Calculated properties

compound & functional & remark & segregation energy from the energetically most favorable site in bulk gold (negative if exothermic) [eV] \\
\hline
Ge diffusion along the Σ5 (310)[001] symmetric tilt grain boundary in fcc Au & RPBE & the same calculation in r2SCAN missed its lab check & -0.39 \\